Calculated properties

Calculations on the (103) facet of Rh2CoFe6 (space group I4/mmm, #139) with r2SCAN meta-GGA yield a surface energy of 2.6 J/m².
Calculations on CrMnZnTe3 (space group P1, #1) with r2SCAN+rVV10 yield a formation energy of -0.4 eV per atom.
With r2SCAN meta-GGA, we obtain for NbPO5 (niobium oxyphosphate) (space group C2/c, #15) a net magnetic moment of 0.0 μB per atom.
With r2SCAN+rVV10, we obtain for TiZn2Te4 (space group P3, #143) (remark: the magnetic order is undecided) a largest atomic moment of 0.06 μB, a magnetisation of 0.00 T, a size of the spin polarisation at Fermi level of 6 % and a lead of parallel spins over the best other order of 0.0 meV per magnetic atom.
With r2SCAN+U, we obtain for BaCo2GeO6 (space group I4/mmm) a largest atomic moment of 1.75 μB, a magnetisation of 0.00 T and a lead of parallel spins over the best other order of -1 meV per magnetic atom.
Calculations on the (20-1) surface of Pb2Tc3O8 (space group P2/m) with r2SCAN meta-GGA yield a surface energy of 0.9 J/m².
Calculations on the (02-21) facet of NiCo3Mn3Hf (space group R-3m, #166) with r2SCAN meta-GGA yield a surface energy of 2.4 J/m².
With r2SCAN+U+rVV10, we obtain for Co2B6O9ClF2(NO3) (space group R-3) a formation energy of -2.1 eV per atom.
Calculations on Zr2Os3Zn (space group P63/mmc) with r2SCAN meta-GGA yield a formation energy of -0.3 eV per atom.
Calculations on VCoY2N4 (space group P-1, #2) (no spin) with r2SCAN meta-GGA yield a volume of 12 Å³ per atom.
Calculations on Fe8O15H6 (space group C2/m, #12) with r2SCAN+U+rVV10 yield a density of 4.14 g/cm³.
With r2SCAN meta-GGA, we obtain for the (10-12) surface of BaMgO2 (space group P3121) a surface energy of 1.1 J/m².
Calculations on LaMg2GaO5 (space group P-1) with r2SCAN meta-GGA yield a volume of 12 Å³ per atom.
With r2SCAN meta-GGA, we obtain for ZnCr5N2 (space group C2/m, #12) a largest atomic moment of 2.48 μB, a magnetisation of 0.00 T and a size of the spin polarisation at Fermi level of 0.00 %.
With r2SCAN meta-GGA, we obtain for the (112) facet of Ti4Fe4La8As3N12S (space group P4mm, #99) a surface energy of 1.1 J/m².
With DFT (PBEsol), we obtain for Mn4Ti5 (space group P-31m, #162) a shear modulus of 56 GPa and a Young's modulus of 152 GPa.